Computed values

With PBEsol, we obtain for NiAs-type scandium monotelluride (+2.4% uniaxial strain along [0001], other dimensions held) a basal-plane ρλ of 20.50 10⁻¹⁶ Ω m², a c-axis resistivity scaling figure of merit (ρ$_{0λ}$) of 12.50 10⁻¹⁶ Ω m², an energy difference ΔE with respect to the unstrained lattice of 4.985 meV/atom and a uniaxial stress (tension positive) of 2.593 GPa.

Calculations on N$_2$TaW in P3m1, No. 156 (on the lattice of WMoN2) with PBEsol yield a basal-plane ρλ of 9.013 10⁻¹⁶ Ω m² and a c-axis resistivity scaling figure of merit (ρ$_{0λ}$) of 11.00 10⁻¹⁶ Ω m².

Calculations on CNTi$_2$ in P$\bar{6}$m2, No. 187 with r2SCAN yield a basal-plane ρλ of 21.57 10⁻¹⁶ Ω m² and a c-axis resistivity scaling figure of merit (ρ$_{0λ}$) of 7.515 10⁻¹⁶ Ω m².

Calculations on B2 cobalt aluminide in Pm$\bar{3}$m, No. 221 (+1.6% biaxial strain in the (001) plane, other dimensions held) with PBEsol yield a basal-plane ρλ of 16.26 10⁻¹⁶ Ω m², a c-axis resistivity scaling figure of merit (ρ$_{0λ}$) of 18.64 10⁻¹⁶ Ω m², an energy difference ΔE with respect to the unstrained lattice of 7.791 meV/atom and an average in-plane normal stress (+ tensile, − compressive) of 6.622 GPa.

With r2SCAN, we obtain for LiPd in P$\bar{6}$m2, No. 187 a basal-plane ρλ of 9.273 10⁻¹⁶ Ω m² and a c-axis resistivity scaling figure of merit (ρ$_{0λ}$) of 34.86 10⁻¹⁶ Ω m².

With PBEsol, we obtain for rock-salt niobium carbide (+1.6% biaxial strain in the (001) plane, other dimensions held) a basal-plane ρλ of 7.266 10⁻¹⁶ Ω m², a c-axis resistivity scaling figure of merit (ρ$_{0λ}$) of 7.257 10⁻¹⁶ Ω m², an energy difference ΔE with respect to the unstrained lattice of 13.63 meV/atom and an average in-plane normal stress (+ tensile, − compressive) of 11.85 GPa.

Calculations on copper (-0.8% biaxial strain in the (001) plane) with rVV10 yield a basal-plane ρλ of 6.824 10⁻¹⁶ Ω m², a c-axis resistivity scaling figure of merit (ρ$_{0λ}$) of 6.776 10⁻¹⁶ Ω m², an energy difference ΔE with respect to the unstrained lattice of 0.758 meV/atom and an average in-plane normal stress (+ tensile, − compressive) of -1.009 GPa.

Calculations on 2H-silver with LDA (VWN) yield a basal-plane ρλ of 7.979 10⁻¹⁶ Ω m² and a c-axis resistivity scaling figure of merit (ρ$_{0λ}$) of 8.720 10⁻¹⁶ Ω m².

With r2SCAN, we obtain for fluorite-type AuGa$_2$ (+1.2% uniaxial strain along [001]) a basal-plane ρλ of 10.94 10⁻¹⁶ Ω m², a c-axis resistivity scaling figure of merit (ρ$_{0λ}$) of 9.835 10⁻¹⁶ Ω m², an energy difference ΔE with respect to the unstrained lattice of 0.016 meV/atom and a uniaxial stress (tension positive) of 0.165 GPa.

Calculations on Nb$_2$Ru$_3$Ti in P4/mmm, No. 123 with PBEsol yield a basal-plane ρλ of 8.179 10⁻¹⁶ Ω m², a c-axis resistivity scaling figure of merit (ρ$_{0λ}$) of 6.754 10⁻¹⁶ Ω m², a Voigt-Reuss-Hill Poisson ratio ν$_{VRH}$ of 0.360, a polycrystalline P-wave velocity of 5.948 km s⁻¹, a transverse acoustic velocity v$_T$ in polycrystalline form of 2.782 km s⁻¹ and an elastic-constant Debye temperature T$_D$ of 378.1 K.

Calculations on TaNbMoP3 in P3m1 with PBEsol yield a basal-plane ρλ of 16.42 10⁻¹⁶ Ω m², a c-axis resistivity scaling figure of merit (ρ$_{0λ}$) of 21.73 10⁻¹⁶ Ω m², a Voigt-Reuss-Hill Poisson ratio ν$_{VRH}$ of 0.243, a polycrystalline P-wave velocity of 6.808 km s⁻¹, a transverse acoustic velocity v$_T$ in polycrystalline form of 3.967 km s⁻¹ and an elastic-constant Debye temperature T$_D$ of 530.8 K.

Calculations on iridium (+3% biaxial strain in the (001) plane) with PBEsol yield a basal-plane ρλ of 3.598 10⁻¹⁶ Ω m², a c-axis resistivity scaling figure of merit (ρ$_{0λ}$) of 4.095 10⁻¹⁶ Ω m², an energy difference ΔE with respect to the unstrained lattice of 48.98 meV/atom and an average in-plane normal stress (+ tensile, − compressive) of 17.88 GPa.

With r2SCAN, we obtain for CuRh in P$\bar{3}$m1, No. 164 (on the lattice of RuRh) a basal-plane ρλ of 6.551 10⁻¹⁶ Ω m² and a c-axis resistivity scaling figure of merit (ρ$_{0λ}$) of 8.800 10⁻¹⁶ Ω m².

With r2SCAN, we obtain for α-molybdenum diboride a basal-plane ρλ of 5.595 10⁻¹⁶ Ω m² and a c-axis resistivity scaling figure of merit (ρ$_{0λ}$) of 4.595 10⁻¹⁶ Ω m².

With r2SCAN, we obtain for titanium nitride (+1% uniaxial strain along [111]) a basal-plane ρλ of 5.950 10⁻¹⁶ Ω m², a c-axis resistivity scaling figure of merit (ρ$_{0λ}$) of 6.171 10⁻¹⁶ Ω m², an energy difference ΔE with respect to the unstrained lattice of 1.282 meV/atom and a uniaxial stress (tension positive) of 4.468 GPa.

Calculations on AsIn$_2$N in R3m, No. 160 with PBEsol yield a basal-plane ρλ of 42.14 10⁻¹⁶ Ω m² and a c-axis resistivity scaling figure of merit (ρ$_{0λ}$) of 108.2 10⁻¹⁶ Ω m².

Calculations on γ-titanium aluminide (+3% biaxial strain in the (001) plane) with r2SCAN yield a basal-plane ρλ of 8.334 10⁻¹⁶ Ω m², a c-axis resistivity scaling figure of merit (ρ$_{0λ}$) of 10.94 10⁻¹⁶ Ω m², an energy difference ΔE with respect to the unstrained lattice of 16.52 meV/atom and an average in-plane normal stress (+ tensile, − compressive) of 4.824 GPa.

Calculations on L12 Cu$_3$Pt (-0.75% biaxial strain in the (111) plane) with PBEsol yield a basal-plane ρλ of 8.329 10⁻¹⁶ Ω m², a c-axis resistivity scaling figure of merit (ρ$_{0λ}$) of 9.492 10⁻¹⁶ Ω m², an energy difference ΔE with respect to the unstrained lattice of 1.453 meV/atom and an average in-plane normal stress (+ tensile, − compressive) of -2.618 GPa.

With r2SCAN, we obtain for V in Im-3m (+1.5% uniaxial strain along [001], other dimensions held) a basal-plane ρλ of 3.542 10⁻¹⁶ Ω m², a c-axis resistivity scaling figure of merit (ρ$_{0λ}$) of 3.603 10⁻¹⁶ Ω m², an energy difference ΔE with respect to the unstrained lattice of 2.347 meV/atom and a uniaxial stress (tension positive) of 3.921 GPa.

With PBE, we obtain for tungsten (+2% biaxial strain in the (111) plane) a basal-plane ρλ of 8.485 10⁻¹⁶ Ω m² and a c-axis resistivity scaling figure of merit (ρ$_{0λ}$) of 8.255 10⁻¹⁶ Ω m².

With PBE, we obtain for face-centered tetragonal indium a basal-plane ρλ of 7.332 10⁻¹⁶ Ω m² and a c-axis resistivity scaling figure of merit (ρ$_{0λ}$) of 7.869 10⁻¹⁶ Ω m².

Calculations on AgCd in Pm$\bar{3}$m, No. 221 (+1.2% uniaxial strain along [111]) with PBEsol yield a basal-plane ρλ of 9.064 10⁻¹⁶ Ω m², a c-axis resistivity scaling figure of merit (ρ$_{0λ}$) of 8.622 10⁻¹⁶ Ω m², an energy difference ΔE with respect to the unstrained lattice of 0.980 meV/atom and a uniaxial stress (tension positive) of 1.245 GPa.

Calculations on tetragonal tin monophosphide with PBE yield a basal-plane ρλ of 8.976 10⁻¹⁶ Ω m² and a c-axis resistivity scaling figure of merit (ρ$_{0λ}$) of 61.48 10⁻¹⁶ Ω m².

Calculations on AlB2-type scandium diboride (at 3 GPa) with PBEsol yield a basal-plane ρλ of 9.027 10⁻¹⁶ Ω m² and a c-axis resistivity scaling figure of merit (ρ$_{0λ}$) of 10.89 10⁻¹⁶ Ω m².

Calculations on CHfN$_2$Ti$_2$ in I4/mmm, No. 139 with r2SCAN yield a basal-plane ρλ of 8.784 10⁻¹⁶ Ω m², a c-axis resistivity scaling figure of merit (ρ$_{0λ}$) of 7.984 10⁻¹⁶ Ω m², a Voigt-Reuss-Hill Poisson ratio ν$_{VRH}$ of 0.205, a polycrystalline P-wave velocity of 8.048 km s⁻¹, a transverse acoustic velocity v$_T$ in polycrystalline form of 4.902 km s⁻¹ and an elastic-constant Debye temperature T$_D$ of 734.9 K.

With RPBE, we obtain for fluorite-type CoSi2 in Fm-3m (-2% uniaxial strain along [001]) a basal-plane ρλ of 9.189 10⁻¹⁶ Ω m², a c-axis resistivity scaling figure of merit (ρ$_{0λ}$) of 9.818 10⁻¹⁶ Ω m², an energy difference ΔE with respect to the unstrained lattice of 2.113 meV/atom and a uniaxial stress (tension positive) of -2.643 GPa.

With PBEsol, we obtain for bcc barium (+2.4% uniaxial strain along [111], other dimensions held) a basal-plane ρλ of 24.33 10⁻¹⁶ Ω m², a c-axis resistivity scaling figure of merit (ρ$_{0λ}$) of 22.96 10⁻¹⁶ Ω m², an energy difference ΔE with respect to the unstrained lattice of 2.501 meV/atom and a uniaxial stress (tension positive) of 0.556 GPa.

With r2SCAN, we obtain for δ′-niobium nitride in P6$_3$/mmc, No. 194 (+2% biaxial strain in the (0001) plane) a basal-plane ρλ of 26.26 10⁻¹⁶ Ω m², a c-axis resistivity scaling figure of merit (ρ$_{0λ}$) of 17.80 10⁻¹⁶ Ω m², an energy difference ΔE with respect to the unstrained lattice of 19.58 meV/atom and an average in-plane normal stress (+ tensile, − compressive) of 14.20 GPa.

Calculations on Lu in P63/mmc (-2% uniaxial strain along [0001]) with r2SCAN yield a basal-plane ρλ of 15.03 10⁻¹⁶ Ω m², a c-axis resistivity scaling figure of merit (ρ$_{0λ}$) of 5.920 10⁻¹⁶ Ω m², an energy difference ΔE with respect to the unstrained lattice of 3.548 meV/atom and a uniaxial stress (tension positive) of -1.882 GPa.

With PBEsol, we obtain for In$_2$Na in P6$_3$/mmc, No. 194 a basal-plane ρλ of 22.68 10⁻¹⁶ Ω m², a c-axis resistivity scaling figure of merit (ρ$_{0λ}$) of 8.679 10⁻¹⁶ Ω m², a Voigt-Reuss-Hill Poisson ratio ν$_{VRH}$ of 0.317, a polycrystalline P-wave velocity of 2.838 km s⁻¹, a transverse acoustic velocity v$_T$ in polycrystalline form of 1.468 km s⁻¹ and an elastic-constant Debye temperature T$_D$ of 165.6 K.

With vdW-DF-cx, we obtain for CHfTi in R3m, No. 160 a basal-plane ρλ of 11.71 10⁻¹⁶ Ω m² and a c-axis resistivity scaling figure of merit (ρ$_{0λ}$) of 18.59 10⁻¹⁶ Ω m².

Calculations on δ-TiH2 in Fm-3m (+2% biaxial strain in the (001) plane, other dimensions held) with PBEsol yield a basal-plane ρλ of 11.34 10⁻¹⁶ Ω m², a c-axis resistivity scaling figure of merit (ρ$_{0λ}$) of 12.97 10⁻¹⁶ Ω m², an energy difference ΔE with respect to the unstrained lattice of 4.882 meV/atom and an average in-plane normal stress (+ tensile, − compressive) of 5.422 GPa.